SrGaAsO (space group P63mc) | derived from DFT (r2SCAN) | band gap of the r2SCAN run from which G0W0 starts: 1.78 eV
rhombohedral CuFeO2 | DFT (r2SCAN) | band gap of the r2SCAN run from which G0W0 starts: 0.50 eV